DFT results

crystal & symmetry & case & method & result \\
\hline
Ca2SiS4 & Pnma & N on S's site, site 4c at 0.05 0.25 0.72, in the growth that favours it most & r²SCAN with HSE06 band edges & charge-state +2 formation energy (E$_F$ at the VB maximum) 2.52 eV; charge-state +1 formation energy (E$_F$ at the VB maximum) 2.86 eV; charge-state 0 formation energy (E$_F$ at the VB maximum) 3.27 eV; charge-state -1 formation energy (E$_F$ at the VB maximum) 4.36 eV \\
CaY$_2$S$_4$ & Pnma & neutral Ca vacancy (V$_{Ca}$), Ca-rich & DFT-r2SCAN & ΔE$_f$ 7.41 eV \\